interfacial-region C adatom dangling bond, hollow site, 3 × Si back bonds, SiO2 on polar 4H-SiC, model 3, 0.5 Å into the amorphous SiO2 from interface 1, the Si face, (0001), of 4H-SiC against SiO2, total charge 0, reaction: C• + H2 → C-H + H by r2SCAN meta-GGA (remark: one path at one site in one model; the products have a lower arrangement; the same calculation in HSE06 missed its lab check) → energy of the final state relative to the neutral dangling bond alone and H2 in the gas 0.07 eV